Simulation summary

Within self-consistent phonons (a learned potential corrected by PBEsol, on DFT's structure as the potential relaxed it when warm), ordered Cs1.5Na1.5Bi in R-3m is found to have a V(300 K) from SCPH with a PBEsol-corrected MLIP of 47.88 Å³/atom and a σ^A(300 K) from SCPH with the geometry optimized by a PBEsol-corrected ML potential of 0.36.